β-Si3N4(0001) with 6.0 F and 6.0 NH per nm², Cl atom (bonded to Zr; one of 4 alike) of intact adsorbed ZrCl4, coverage 0.67 per nm²
functional: r2SCAN+rVV10
length of the Cl–Zr bond: 2.34 angstrom
height z (z = 0 at the top heavy atom of the adsorbate-free surface): 2.0 angstrom